When AlFe₂ [Cmcm] is calculated with r2SCAN, the average Fe Bader charge is -0.67 e and the average Al Bader charge is 1.34 e.

When Ca₂SrSi₃O₉ [P1̄] is calculated with r2SCAN, the elastic constant C44 is 36.9 GPa, the elastic constant C55 is 42.3 GPa, the elastic constant C66 is 51.1 GPa, the elastic constant C14 is -4.2 GPa, the elastic constant C15 is -1.1 GPa and the elastic constant C16 is -13.6 GPa.

We ran r²SCAN+U on Nb₂PuCs₃O₈ [P3̄m1] and found that its E_f is -2.84 eV/atom.

We ran r²SCAN+rVV10 on C14H5AsO5S2W [P-1] and found that its E_hull is 408 meV atom⁻¹, its crystal binding energy relative to isolated atoms is 5.60 eV/atom, its mass density is 2.50 g/cm3 and its E_form (SOC) is -0.184 eV/atom.

We ran r²SCAN+rVV10 on AuLa₄Te₂Se [P2/m] and found that its R(450 nm) is 22 %, its R(550 nm) is 19 %, its R(633 nm) is 33 % and its R(650 nm) is 36 %.

When PtMg₄ [Pbam] is calculated with r2SCAN, the Im ε_inter at ħω = 0.5 eV is 48, the Im ε_inter at ħω = 0.75 eV is 35, the Im ε_inter at ħω = 1 eV is 32, the Im ε_inter at ħω = 1.25 eV is 25, the Im ε_inter at ħω = 1.5 eV is 23 and the Im ε_inter at ħω = 2 eV is 12.

When Nd₄NI₃Cl₂ [C2/m] is calculated with r²SCAN+rVV10, the density of states at the Fermi energy including spin-orbit interaction is 0.08 per eV per atom.

We ran r2SCAN on AuZnO₂ [R3̄m] and found that its wavelength of the reflectance dip is 500 nm and its minimum reflectance of the dip is 7 %.

When Mn₅LaSr₄O₁₅ [C2/m] is calculated with HSE06, the computed band-gap energy is 0.79 eV.

When Bi₄Pd₂Ni [C2/m] is calculated with r2SCAN, the minimum nickel–bismuth bond distance d_min is 2.71 Å and the minimum palladium–bismuth bond distance d_min is 2.77 Å.

We ran r2SCAN on Ti₅BBi₃ [P6₃/mcm] and found that its number of 3d electrons per titanium atom in filled states is 3.0, its DOS-weighted average of E − EF over occupied Ti 3d states is -1.90 eV, its number of 2p electrons per boron atom in filled states is 2.6, its DOS-weighted average of E − EF over occupied B 2p states is -2.93 eV, its number of 6s electrons per bismuth atom in filled states is 1.6 and its DOS-weighted average of E − EF over occupied Bi 6s states is -12.20 eV.

When Ga₁₁LaSr₂O₂₀ [Cm] is calculated with HSE06, the computed band-gap energy is 4.56 eV.

When C₁₈H₂₀N₈O₂Pd [P1̄] is calculated with r²SCAN+rVV10, the hole effective mass along a is 2.1 mₑ.

We ran r2SCAN on Sn₃GaPd₄Sr₂ [P4̄m2] and found that its zz component of the Sr electric-field-gradient tensor in its principal axis system is 0.74 ×10²¹ V/m², its EFG asymmetry (Sr) is 0.10, its unsigned quadrupole coupling constant (QCC) of Sr is 5.44 MHz, its Sr NQR frequency ν_NQR (highest line) is 0.906 MHz, its zz component of the Ga electric-field-gradient tensor in its principal axis system is -1.54 ×10²¹ V/m² and its EFG asymmetry (Ga) is 0.00.

When V3Zn4 [P63/m] is calculated with r2SCAN, the average volume per atom is 14.0 Å3/atom.

We ran r2SCAN on Sn₃Zn₃Y₂ [Pmmm] and found that its real part ε1 of the complex permittivity for 633 nm light is -14 and its imaginary part of the dielectric function at 633 nm is 28.

When ThGdB₈ [Cmmm] is calculated with r2SCAN, the unsigned quadrupole coupling constant (QCC) of Th is 1398 MHz and the Th NQR frequency ν_NQR (highest line) is 402 MHz.

We ran r2SCAN on Ga₂Pd₅Zr [I4/mmm] and found that its Im ε_inter at ħω = 0.5 eV is 22, its Im ε_inter at ħω = 0.75 eV is 27, its Im ε_inter at ħω = 1 eV is 31, its Im ε_inter at ħω = 1.25 eV is 27, its Im ε_inter at ħω = 1.5 eV is 20 and its Im ε_inter at ħω = 2 eV is 24.

When La3Ir7Cu2 [R-3m] is calculated with r2SCAN, the resistivity × MFP, worst axis is 29.8 ×10⁻¹⁶ Ω m².

When InBa₅Se₆ [C2/m] is calculated with r²SCAN+rVV10, the E_f is -2.01 eV/atom.

When PtCoSr₂O₆ [P2₁/c] is calculated with r²SCAN+U, the average volume per atom is 12.1 Å3/atom.

We ran r2SCAN on GaMn₂BiS₆ [P2₁/m] and found that its density of states at the Fermi energy including spin-orbit interaction is 0.30 per eV per atom.

We ran r2SCAN on Al₇Zn₅Ca [Imm2] and found that its real part ε1 of the complex permittivity for 633 nm light is -34 and its imaginary part of the dielectric function at 633 nm is 28.

We ran r²SCAN+rVV10 on MoTaS₄ [Pm] and found that its magnitude of the Mo spin magnetic moment with spin-orbit coupling is 0.24 Bohr magnetons.

We ran r2SCAN on NpAgY₂O₈ [C2/m] (remark: Its Ag is formally divalent, but has no moment here. Opposed spins weren't tried, and may lie lower and have a far wider gap, so this state and its values may be false) and found that its computed minimum direct band gap is 0.99 eV and its computed fundamental gap including spin–orbit effects is 0.85 eV.

We ran r2SCAN on Au₂Mg₂Ca₃P₄ [P3̄m1] and found that its incompressibility is 71 GPa.

We ran r²SCAN+U on KCrV2O7 [P2/c] and found that its modulus of elasticity in shear is 43.4 GPa, its tensile modulus is 108 GPa, its Poisson's coefficient ν is 0.25, its mass density is 3.84 g/cm3, its bulk modulus (K) is 59.2 GPa and its universal anisotropic index is 2.4.

When GaZnAg₂Ca [Imm2] is calculated with r2SCAN, the Im ε_inter at ħω = 3 eV is 4.8 and the Im ε_inter at ħω = 5 eV is 4.4.

When Ag₂LiBr₂Cl [Cmc2₁] is calculated with r²SCAN+rVV10, the energy separation ΔE to the next valence band is 0.00 eV.

When NiAl5 [P4/mmm] is calculated with r2SCAN, the wavelength of the reflectance dip is 700 nm and the minimum reflectance of the dip is 78 %.

We ran r²SCAN+rVV10 on InRbBr₃ [P3̄] and found that its modulus of elasticity in shear is 6.4 GPa, its tensile modulus is 16.9 GPa, its Poisson's coefficient ν is 0.31, its mass density is 4.12 g/cm3, its bulk modulus (K) is 15.1 GPa and its universal anisotropic index is 1.4.

We ran r2SCAN on Rh₅Mn₃ [Amm2] and found that its computed band-gap energy is 0.00 eV.